Formula; Space group; Case; Theory; Remark; Result
RbK2Mn2F7; I4/mmm; -; MACE-MPA-0 (machine-learned potential); not the ground state; frequency of the lowest Γ-point optical mode (negative values denote imaginary frequencies) 60.92 cm^-1
Si2GeO6; C222; +1.2% biaxial strain in the (100) plane; HSE06@PBE; -; calculated Eg 6.2 eV
TaNbO4; Pmmm; at 9 GPa; PBEsol; -; mean atomic volume 11 Å³/atom
BiSbS3; C2; +2% biaxial strain in the (001) plane; optB88-vdW; -; calculated direct gap Eg,dir 1.288 eV
TaTiRe2; P2/m; -; PBE; -; formation energy from the elements -0.3 eV atom⁻¹
Pt3Zn3Ge2; Pm; -0.8% biaxial strain in the (001) plane; PBE; -; average DOS within approximately ±0.2 eV of the Fermi level 0.312 states/eV per atom
HfTi3O8; Cmmm; -0.5% biaxial strain in the (001) plane; LDA; -; mean atomic volume 11 Å³/atom
PbGe5; P3m1; -; PBE; -; mean atomic volume 27 Å³/atom